Within r2SCAN meta-GGA, an O atom (bonded to 1 In and 2 Ga; 3.04 Å from the defect) at interstitial H (charge -1; as H on metal; nearest metals Ga at 1.9 Å, In at 1.9 Å, Ga at 3.2 Å, Ga at 3.2 Å and Ga at 3.4 Å) in a-InGaZnO₄ (remark: not checked against measurements; a learned potential made the glass; usually not the lowest form at this charge; includes a lasting rearrangement of the glass; without the cell's charged background, about 0.2 eV higher per unit of positive charge; with the core hole its sign may differ) is found to have an initial-state O 1s binding-energy shift (relative to its element's mean in the defect-free film) of 0.16 eV and an initial-state O 1s binding-energy shift (relative to the same atom without the defect) of -0.04 eV.